Computed values

Crystal & Space group & System & Method & Remark & Result \\
\hline
KNaGdNbO5 & P4/nmm & interstitial O & r²SCAN & - & interstitial oxygen binding energy -0.51 eV; relaxation volume of one O interstitial 9.5 Å3; ΔM_tot of the cell on adding one O atom 0.00 μB \\
La2LuO6Y & P2_1/c & O interstitial (O(i)) & r²SCAN & - & interstitial oxygen binding energy -0.59 eV; relaxation volume of one O interstitial 9.6 Å3; ΔM_tot of the cell on adding one O atom 0.00 μB \\
barium gadolinium niobate double perovskite & I4/m & O interstitial (O(i)) & r²SCAN & - & interstitial oxygen binding energy -0.64 eV; relaxation volume of one O interstitial 7.4 Å3; ΔM_tot of the cell on adding one O atom 0.00 μB \\
Dy-124 (Ba2Cu4DyO8) & - & O interstitial (O(i)) & r²SCAN & 4f moments left out & interstitial oxygen binding energy -0.53 eV; relaxation volume of one O interstitial 3.4 Å3; ΔM_tot of the cell on adding one O atom 0.52 μB; magnitude of the volume change on inserting one O atom 3.4 Å3 \\